{"compound": "calcium nitride bromide (0001) surface", "space_group": "R-3m, No. 166", "system": "top layer a half layer of Br, then Ca, from the bulk band edges", "method": "r2SCAN", "ionization potential [eV]": 5.8}
{"compound": "Zr2Si2TeSe (001) surface", "space_group": "P4mm, No. 99", "system": "top layer Te, then Zr", "method": "r2SCAN", "work function [eV]": 4.8}
{"compound": "thallium antimony telluride (10-14) surface", "space_group": "R-3m, No. 166", "system": "top layer Te, then TlSb, from the bulk band edges", "method": "r2SCAN+rVV10", "ionization potential [eV]": 4.4}
{"compound": "intermetallic BaZnBi2 (103) surface", "space_group": "I4/mmm, No. 139", "system": "top layer a half layer of Bi, then Ba", "method": "r2SCAN+rVV10", "surface formation energy [J m⁻²]": 0.6}
{"compound": "BaAgSb", "space_group": "P63/mmc", "system": "(10-11) surface, ending in half a plane of Ba over Ag", "method": "r2SCAN+rVV10", "displacement of surface barium atoms away from the middle of the slab [Å]": -0.34}
{"compound": "Sc6Se5S (10-1) surface", "space_group": "C2/m, No. 12", "system": "top layer Sc, then Sc4Se5S", "method": "r2SCAN", "mean tensile surface stress (τ11 + τ22)/2 [N/m]": 2.6}
{"compound": "cubic scandium oxide", "space_group": "Ia-3, No. 206", "system": "Mg-for-Sc substitution adjacent to a F-for-O substitution", "method": "HSE06", "remark": "a level of F_O–Mg_Sc(-2) may be missing; shallow levels aren't counted", "minimum stable defect charge q [e]": -2}
{"compound": "kyawthuite (BiSbO4)", "space_group": "C2/c", "system": "(100) surface, ending in half a plane of Bi over O, from the bulk band edges", "method": "HSE06", "E_vac − E_CBM [eV]": 2.0}
{"compound": "Al7BN8", "space_group": "Cm, No. 8", "system": "small electron polaron", "method": "r2SCAN", "remark": "the carrier may be free", "self-trapping energy EST [eV]": 0.32, "energy level below the conduction band minimum [eV]": 1.77, "lattice deformation energy [eV]": 1.45}
{"compound": "NbS3", "space_group": "P-1", "method": "HSE06", "calculated electronic band gap of a single layer [eV]": 1.27}
{"compound": "stannite-type CZTS", "system": "Al-for-Zn substitution", "method": "DD-RSH-CAM", "trap level Et − Ev (0/+1) [eV]": 1.54, "trap depth Ec − Et (0/+1) [eV]": 0.02}
{"compound": "Mn2RuSi", "space_group": "F-43m", "system": "neutral Si vacancy, Si-rich", "method": "r2SCAN", "unrelaxed E_form [eV]": 2.81, "change in total magnetic moment [Bohr magnetons]": 0.7}
{"compound": "PdTe2O5 (11-2) surface", "space_group": "C2/c, No. 15", "system": "top layer O, then O and O", "method": "r2SCAN+rVV10", "displacement of surface oxygen atoms away from the middle of the slab [Å]": -1.39}
{"compound": "PbFCl-type lanthanum fluorosulfide (100) surface", "system": "top layer LaSF, then LaSF", "method": "r2SCAN", "surface formation energy [J m⁻²]": 0.9}
{"compound": "InAlAs2", "space_group": "R3m", "system": "As on Al's site", "method": "r2SCAN+rVV10 with HSE06 band edges", "trap level Et − Ev (+1/+2) [eV]": 0.08, "trap depth Ec − Et (+1/+2) [eV]": 1.31, "trap level Et − Ev (0/+1) [eV]": 0.50, "trap depth Ec − Et (0/+1) [eV]": 0.89}
{"compound": "intermetallic FePt4 (101) surface", "space_group": "I4/m, No. 87", "system": "top layer a half layer of Fe, then Pt", "method": "r2SCAN", "surface formation energy [J m⁻²]": 2.0}
{"compound": "MgSb2F12", "space_group": "P-1", "system": "F migration by the vacancy mechanism, charge: -1, path: the easiest", "method": "HSE06 on a learned potential's paths", "diffusion energy barrier [eV]": 0.56}
{"compound": "rubidium gallium chromium oxide RbGaCr2O8", "space_group": "C2/m, No. 12", "system": "P-for-Cr substitution", "method": "r2SCAN with HSE06 band edges", "trap level Et − Ev (−1/0) [eV]": 1.55, "trap depth Ec − Et (−1/0) [eV]": 2.22}
{"compound": "Sr(NO3)2", "space_group": "Pa-3", "system": "interstitial O", "method": "HSE06", "trap level Et − Ev (0/+1) [eV]": 1.55, "trap depth Ec − Et (0/+1) [eV]": 4.33, "trap level Et − Ev (−1/0) [eV]": 3.75, "trap depth Ec − Et (−1/0) [eV]": 2.13, "trap level Et − Ev (−2/−1) [eV]": 4.37, "trap depth Ec − Et (−2/−1) [eV]": 1.51}
{"compound": "orthorhombic silicon phosphide", "space_group": "Cmc2_1, No. 36", "system": "vacancy on the Si sublattice, site at 0 0.2 0.44, multiplicity 4, Wyckoff letter a", "method": "r2SCAN+rVV10 with HSE06 band edges", "remark": "further charges may be stable", "trap level Et − Ev (−1/0) [eV]": 1.29, "trap depth Ec − Et (−1/0) [eV]": 0.58, "trap level Et − Ev (−2/−1) [eV]": 1.36, "trap depth Ec − Et (−2/−1) [eV]": 0.51}
{"compound": "intermetallic SrLaPd4In2 (10-10) surface", "space_group": "P-6m2, No. 187", "system": "top layer 2 In, then LaPd2", "method": "r2SCAN", "work function [eV]": 4.0}
{"compound": "manganese vanadium oxide MnV2O4", "space_group": "I4_1/a, No. 88", "system": "(110) surface plane, top layer a half layer of Mn, then 2 O, from the bulk band edges", "method": "r2SCAN+U", "E_vac − E_CBM [eV]": 2.6}
{"compound": "Na2AuBi", "space_group": "Cmcm", "system": "(310) surface, ending in Bi over Na, from the bulk band edges", "method": "HSE06", "E_vac − E_CBM [eV]": 3.1}
{"compound": "Zn2TeSe (30-1) surface", "space_group": "Cm, No. 8", "system": "top layer ZnTeSe (out of Zn3Te2Se2), then Zn, from the bulk band edges", "method": "HSE06", "E_vac − E_CBM [eV]": 3.7}
{"compound": "Ag2TeS3", "space_group": "Cc, No. 9", "system": "vacancy on the S sublattice, site at 0.26 0.46 0.68, multiplicity 4, Wyckoff letter a", "method": "r2SCAN with HSE06 band edges", "remark": "further charges may be stable", "trap level Et − Ev (0/+2) [eV]": 0.49, "trap depth Ec − Et (0/+2) [eV]": 1.78}
{"compound": "monoclinic HfO2", "space_group": "P21/c", "system": "Ba on Hf's site next to a vacancy of O", "method": "HSE06", "remark": "the host may rearrange around Ba_Hf–v_O(+2); a lower state of Ba_Hf–v_O(+2) may be missing", "metastable trap level Et − Ev (+1/+2) [eV]": 1.20, "metastable trap depth Ec − Et (+1/+2) [eV]": 4.48}
{"compound": "In0.5Sc0.5NbO4", "space_group": "P2/c, No. 13", "system": "disordered solid solution", "method": "r2SCAN", "E_form [eV per atom]": -2.9}
{"compound": "strontium scandium tantalum oxide Sr2ScTaO6", "space_group": "P2_1/c, No. 14", "system": "H interstitial, in the growth environment that most promotes this defect", "method": "r2SCAN with HSE06 band edges", "defect formation energy E^f for a mid-gap Fermi level [eV]": 0.90}
{"compound": "magnesium zinc oxide MgZn3O4", "space_group": "Cm, No. 8", "system": "vacancy on the O sublattice, site at 0.31 0 0.3, multiplicity 2, Wyckoff letter a", "method": "r2SCAN with HSE06 band edges", "remark": "further charges may be stable", "ZPL (e⁻ capture at q = +1) [eV]": 1.56, "relaxation energy E_rel (electron capture, initial charge +1) [eV]": 1.09, "avg. phonon energy (e⁻ capture at q = +1) [meV]": 28, "lower bound on the Huang–Rhys factor S for electron capture in charge state +1": 39.4, "classical electron capture barrier for charge state +1 [eV]": 0.05}
{"compound": "Sn0.127Pb0.873S", "space_group": "Fm-3m, No. 225", "system": "disordered solid solution", "method": "r2SCAN+rVV10", "mean nearest-neighbour Pb–S distance [Å]": 2.97, "mean nearest-neighbour Sn–S distance [Å]": 2.92}
{"compound": "Mg2NbN3", "space_group": "C2/c", "system": "Mg on Nb's site", "method": "r2SCAN with HSE06 band edges", "PL band width W(300 K) for electron capture by the -2 state [eV]": 0.47}
{"compound": "rubidium neodymium tungsten oxide RbNdW2O8", "space_group": "C2/c, No. 15", "system": "(110) surface plane, top layer O, then 2 O, from the bulk band edges", "method": "HSE06", "remark": "4f levels left out", "ionization potential [eV]": 8.3}